Simulation summary

Within DFT (r2SCAN), H_i near the interface of nitrided SiO2 with polar-face 4H-SiC (in a-SiO2 at a distance of 0.3 Å from interface 2, where the 4H-SiC (000-1) C face meets nitrided SiO2, attached to 1 N when q = +1 and 1 C when q = -1) (remark: one site in one model; includes a wider rearrangement of the stack; its rebonding leaves an atom further out short of a bond; the same calculation in HSE06 missed its lab check) is found to have a transition level above valence band of 4H-SiC (+1/-1) of 1.06 eV.